DFT results

tin zinc sulfide (SnZnS2), two-dimensional structure, untwisted bilayer, S facing a hollow of the other layer by rVV10 => mean density of states in a window of roughly ±0.2 eV centred on EF 0.343 states/eV per atom, bilayer E_bind per unit area 0.437 J m⁻²
InSb2Se, sheet by mBEEF => mean density of states in a window of roughly ±0.2 eV centred on EF 0.577 states/eV per atom
Co2AsTe2, two-dimensional structure, parallel-stacked bilayer, Te on top of Co by rVV10 => mean density of states in a window of roughly ±0.2 eV centred on EF 0.617 states/eV per atom, bilayer E_bind per unit area 0.503 J m⁻²
cobalt selenide (CoSe), two-dimensional structure, 180°-twisted bilayer, Se-on-Se stacking by EV93 => mean density of states in a window of roughly ±0.2 eV centred on EF 0.976 states/eV per atom
SnGeTe2, sheet, two layers, turned 180°, Sn over Ge by rev-vdW-DF2 => mean density of states in a window of roughly ±0.2 eV centred on EF 0.250 states/eV per atom, bilayer E_bind per unit area 0.410 J m⁻²
lead zinc selenide (PbZnSe2), two-dimensional structure, bilayer, one layer rotated by 180°, Se at the hollow site by LDA => mean density of states in a window of roughly ±0.2 eV centred on EF 0.384 states/eV per atom